Calculated properties

CF2 adsorbed on hydroxylated bixbyite Y2O3(111), with 3.1 bridging OH per nm² (coverage 0.52 per nm², intact) was studied in r²SCAN+rVV10 (remark: not checked against measurements; at best metastable, as a reacted form is lower in r2SCAN+rVV10), where its adsorption energy (negative if bound) equals -2.48 eV.
Within rev-vdW-DF2, Al(CH3)F2 adsorbed on Al-terminated γ-TiAl(110) (remark: this method missed its lab check) is found to have an adsorption energy E_ads (negative = bound) of -1.89 eV and a formation energy referenced to solid Al and gas-phase CH4, HF and H2 of -3.94 eV.
InEt3 adsorbed on hydroxylated wurtzite ZnO(10-10), with 3.0 terminal OH, 3.0 bridging OH and 3.0 H2O per nm² (molecular adsorption, coverage 0.75 nm⁻²) was studied in rev-vdW-DF2//r²SCAN+rVV10 (remark: not checked against measurements), where its adsorption energy (negative if bound) equals -0.93 eV.
Within r²SCAN+rVV10//rev-vdW-DF2, Cu(111) with adsorbed CH3N(CH3)CHO (remark: the same calculation in rev-vdW-DF2 missed its lab check) is found to have an adsorption energy E_ads (negative = bound) of -0.88 eV and a formation energy relative to CH4(g), NH3(g), H2O(g) and H2(g) of 3.09 eV.
MoI4 adsorbed on Mo/Si-terminated tetragonal MoSi2(110) was studied in r²SCAN+rVV10//rev-vdW-DF2 (remark: the same calculation in rev-vdW-DF2 missed its lab check), where its adsorption energy E_ads (negative = bound) equals -6.12 eV and its formation energy referenced to solid Mo and gas-phase HI and H2 equals -7.47 eV.
Si(OEt)4 adsorbed on hydroxylated anatase TiO2(001), with 4.7 terminal OH per nm² (molecular adsorption, coverage 0.78 nm⁻²) was studied in RPBE-D3//r²SCAN+rVV10 (remark: not checked against measurements; the real surface's reconstruction is left out), where its adsorption energy (negative if bound) equals -1.12 eV.
Within rev-vdW-DF2, NH3 adsorbed on Mo(110) in the presence of 1.7 preadsorbed ethylbenzene molecules per nm² (1.75 nm² cell, PhEt: ethylbenzene) (remark: this method missed its lab check on clean surfaces; the search may have missed a lower arrangement of the layer) is found to have an adsorption energy E_ads (negative = bound) of -0.84 eV.
CH3 adsorbate on RuAl(100), Al-terminated was studied in rev-vdW-DF2 (remark: this method missed its lab check), where its adsorption energy E_ads (negative = bound) equals -2.35 eV and its E_f (vs. CH4(g), H2(g)) equals 0.11 eV.
MoBr4 adsorbed on the Mo/N-terminated (001) surface of β-Mo2N was studied in rev-vdW-DF2 (remark: this method missed its lab check), where its adsorption energy E_ads (negative = bound) equals -6.08 eV and its formation energy referenced to solid Mo and gas-phase HBr and H2 equals -6.90 eV.
Within RPBE-D3//r²SCAN+rVV10, F2 on an amorphous SiO2 surface with an Si-CH3 density of 4.1 nm⁻² (molecular adsorption, coverage 0.69 nm⁻²) (remark: not checked against measurements; one small patch, and a learned potential made the glass; at best metastable, as a reacted form is lower in r2SCAN+rVV10) is found to have an adsorption energy (negative if bound) of -0.12 eV.
MoOCl4 on θ = 0.5 ML O (threefold hollows, 2×1) on W(110) (molecular adsorption, coverage 0.88 nm⁻²) was studied in r²SCAN+rVV10 (remark: not checked against measurements; partly dissociated, with a bond stretched by over 18%; at best metastable, as a reacted form is lower in r2SCAN+rVV10; a bond of the surface opens), where its adsorption energy (negative if bound) equals -2.93 eV.
NH2 adsorbed on the clean β-Si3N4(0001) surface (molecular adsorption, coverage 0.67 nm⁻²) was studied in RPBE-D3//r²SCAN+rVV10 (remark: not checked against measurements; the surface is metastable, as it has a lower form), where its adsorption energy (negative if bound) equals -3.20 eV.
Within RPBE-D3//r²SCAN+rVV10, the AlCl3 + bare rutile GeO2(110) system (molecular adsorption, coverage 0.93 nm⁻²) (remark: not checked against measurements; depends on the slab's thickness; counts from the monomer, though the vapour can be largely dimers) is found to have an adsorption energy (negative if bound) of -2.00 eV.
Within ωB97M-V//r²SCAN+rVV10, SiF4 on an AlN(0001) slab with NH2 on three out of four top Al atoms and NH3 on the others (molecular adsorption, coverage 1.00 nm⁻²) (remark: not checked against measurements; the slab has an unscreened polarization field) is found to have an adsorption energy (negative if bound) of -0.36 eV.
HfCp(NMe2)3 adsorbed on hydroxylated hexagonal La2O3(0001), with 10.0 OH per nm² (molecular adsorption, coverage 0.83 nm⁻²) was studied in rev-vdW-DF2//r²SCAN+rVV10 (remark: not checked against measurements; one of several forms of this termination; the surface is metastable, as it has a lower form), where its adsorption energy (negative if bound) equals -0.98 eV.
Within ωB97M-V//r²SCAN+rVV10, TiF4 adsorbed on the amorphous HfO2 surface carrying 6.7 OH per square nanometre (molecular adsorption, coverage 0.84 nm⁻²) (remark: not checked against measurements; partly dissociated, with a bond stretched by over 18%; one small patch, and a learned potential made the glass; a bond of the surface opens) is found to have an adsorption energy (negative if bound) of -2.51 eV.